Task: estimate the DFT-PBEsol result for theta-Al₂O₃ in C2/m, monoclinic.
Answer: theoretical lowest direct bandgap 4.83 eV
Experimentally, Al2O3 (α, R-3c) has a band gap of 8.8 eV (direct).

Task: estimate the hybrid DFT (HSE06) result for KNaLaTaO₅ in P4/nmm, tetragonal.
Answer: theoretical lowest direct bandgap 5.21 eV and theoretical band gap with SOC 5.15 eV

Task: estimate the r2SCANh result for chalcopyrite ZnSiAs₂ in I4̄2d, tetragonal.
Answer: theoretical lowest direct bandgap 1.86 eV, theoretical band gap with SOC 1.80 eV, mass per unit volume 4.72 g/cm3 and E_compound − E_competing phases -109 meV atom⁻¹
Experiment gives it a smallest direct gap of 2.12 eV (300 K, reflectance spectra), a band gap of 1.7 eV (chalcopyrite, 298 K) and a density of 4.69 g/cm³ (chalcopyrite, pycnometric).

Q: What does hybrid DFT (HSE06) give for TiGeTe6 in C2/m?
A: The theoretical lowest direct bandgap is 0.76 eV.